First-principles data

At the DFT-PBEsol level, W substituting for Ir at the Σ3 (112)[1-10] symmetric tilt grain boundary in IrAl with the CsCl structure (Γ = 1/0.88 atoms/nm²) (remark: not checked against measurements) shows a free-surface minus interface segregation energy per solute atom (Rice-Wang, negative = embrittling), with the most stable site on either fracture surface of 0.40 eV.
At the r2SCAN+rVV10 level, one H2O molecule in amorphous SiBCN with 8% H (modelled as Si28B24N54C8H10) (at one cell's lowest site, centred 1.93 Å from the nearest atom of the undisturbed glass, closest contact H to N 1.58 Å, at rest) (remark: the glass is a bond-switching model; for the intact gas, which may also react with the glass) shows a total Bader charge of the molecule of -0.11 e, an internuclear distance of the longest bond in the molecule of 1.038 Å, a maximum atomic displacement of the glass of 0.25 Å and a deformation energy of the glass of 0.53 eV.
According to PW6B95-D3(BJ)//ωB97X-D3(BJ), the gas-phase addition Mo((CH3)3CN)2(N(CH3)2)2 + NH3 → Mo((CH3)3CNH)((CH3)3CN)(N(CH3)2)2(NH2) (remark: not checked against measurements) has an activation enthalpy at 298 K relative to the separated reactants on the singlet surface of 100.5 kJ/mol.
At the PBEsol on rescaled r2SCAN geometries level, F in an interstitial position in TiSi2 [No. 63] (lowest-energy site, F referenced to HF with H2 as by-product) (remark: not checked against measurements) shows a heat of solution without zero-point correction of 3.40 eV and a zero-point-corrected dissolution energy (zero-point term from r²SCAN) of 3.36 eV.